{"compound": "reaction CoCp(CO)* → Co(Cp)* + CO* on Co/Si-terminated CoSi(100)", "method": "harmonic transition-state theory on rev-vdW-DF2", "remark": "this method missed its lab check on barriers", "log10 of the forward rate constant in s⁻¹ (200 °C)": 10.7, "log10 of the forward rate constant in s⁻¹ (300 °C)": 11.0, "log10 of the forward rate constant in s⁻¹ (400 °C)": 11.3, "log10 of the backward rate constant in s⁻¹ (300 °C, per site at unit coverages)": 4.9}
{"compound": "gas-phase reaction Si(NHiPr)(OMe)3 → SiH(OMe)3 + HN=CMe2", "method": "PBE0-D3(BJ)", "remark": "not checked against measurements", "activation enthalpy at 298 K (one step) [kJ/mol]": 291.8, "activation entropy at 298 K and 1 bar (one step) [J/(mol K)]": -22}
{"compound": "one Sn atom adsorbed on bare β-Mo2N-type tetragonal W2N(001)", "system": "prior to any reaction with the substrate", "method": "r²SCAN+rVV10", "remark": "this method missed its lab check; the slab's magnetism may be an artefact; the surface is metastable, as it has a lower form", "binding energy against the free atom (positive if bound) [eV]": 4.95}
{"compound": "MoSi2", "space_group": "I4/mmm", "system": "free-standing 1.17 nm thick (001) film, 9 atomic layers, both faces Si-terminated and cut 1.29 Å above the next Mo layer, 300 K, current along [110]", "method": "RPBE on rescaled r²SCAN geometries", "remark": "not checked against measurements", "ballistic conductance per width (Fermi level shifted by -0.2 eV) [G₀/nm]": 7.39, "ballistic conductance per width (Fermi level shifted by -0.1 eV) [G₀/nm]": 3.51, "ballistic conductance per width (Fermi level shifted by +0.1 eV) [G₀/nm]": 5.38, "ballistic conductance per width (Fermi level shifted by +0.2 eV) [G₀/nm]": 6.93}
{"compound": "corundum (Al2O3)", "system": "Sn(Al) defect, -1 charge state, excluding phonon scattering by free carriers, isotropic average", "method": "HSE06 (partly with r²SCAN force constants) + T-matrix and Boltzmann transport", "remark": "the same calculation in r2SCAN missed its lab check on dopants that give free carriers; the defect's scattering is probably a little low; may not be converged in the phonon mesh", "lattice thermal conductivity at 300 K (1e17 defects/cm³) [W/(m K)]": 37.3, "lattice thermal conductivity at 300 K (1e18 defects/cm³) [W/(m K)]": 37.0, "lattice thermal conductivity at 300 K (1e19 defects/cm³) [W/(m K)]": 34.7, "lattice thermal conductivity at 300 K (1e20 defects/cm³) [W/(m K)]": 25.3, "lattice thermal conductivity at 300 K (1e21 defects/cm³) [W/(m K)]": 11.4}
{"compound": "Cu", "space_group": "Fm-3m", "system": "W impurity on the (100) surface, stepped (9 -1 1) surface without reconstruction, 11.4 Å terraces, steps parallel to [011], one step-edge Cu replaced by W every 7.6 Å along the step", "method": "GGA-PBEsol", "magnetic moment of W [μB]": 1.0}
{"compound": "V4Al23", "space_group": "P63/mmc", "method": "rev-vdW-DF2", "highest phonon frequency, without LO-TO splitting [cm-1]": 411, "zero-point energy [eV/atom]": 0.044, "vibrational entropy at 298 K per mole of formula units [J/(mol K)]": 671.1}
{"compound": "the reaction CH3CH2CHC* → CH3CHCHC* + H* on Rh(111)", "method": "rev-vdW-DF2", "C-H distance in the transition state (breaking bond) [Å]": 1.57, "magnitude of the transition state's imaginary frequency (rigid slab) [cm-1]": 913, "net Bader charge on the adsorbate in the transition state [e]": -0.29, "zero-point correction to the forward barrier [eV]": -0.16}